Calculations on Y2AuAs [Cmcm] with DFT (r2SCAN) yield an interband ε2 (0.5 eV) of 31, an interband ε2 (0.75 eV) of 17, an interband ε2 (1 eV) of 9.1, an interband ε2 (1.25 eV) of 8.7, an interband ε2 (1.5 eV) of 9.9 and an interband ε2 (2 eV) of 8.8. With DFT (r2SCAN), we obtain for Ta₃Fe₂ [P4/mmm] an interband ε2 (3 eV) of 19 and an interband ε2 (5 eV) of 14. Calculations on CaPd₂Ga₃ [P6/mmm] with DFT (r2SCAN) yield an interband ε2 (3 eV) of 9.4 and an interband ε2 (5 eV) of 7.8. Calculations on LaY3Cu4 [P4/mmm] with DFT (r2SCAN) yield an interband ε2 (0.5 eV) of 50, an interband ε2 (0.75 eV) of 39, an interband ε2 (1 eV) of 32, an interband ε2 (1.25 eV) of 20, an interband ε2 (1.5 eV) of 11 and an interband ε2 (2 eV) of 8.1. With DFT (r2SCAN), we obtain for Y5RuPt2 [Pbam] an interband ε2 (0.5 eV) of 75, an interband ε2 (0.75 eV) of 45, an interband ε2 (1 eV) of 34, an interband ε2 (1.25 eV) of 30, an interband ε2 (1.5 eV) of 23 and an interband ε2 (2 eV) of 15. Calculations on Y2Cu4P5 [I4/mmm] with DFT (r2SCAN) yield an interband ε2 (3 eV) of 8.1 and an interband ε2 (5 eV) of 9.4. Calculations on CrFeIr₆ [P4/mmm] with DFT (r2SCAN) yield an interband ε2 (3 eV) of 22 and an interband ε2 (5 eV) of 7.8. With DFT (r2SCAN), we obtain for EuGaAl₃ [I4mm] an interband ε2 (3 eV) of 24 and an interband ε2 (5 eV) of 5.3.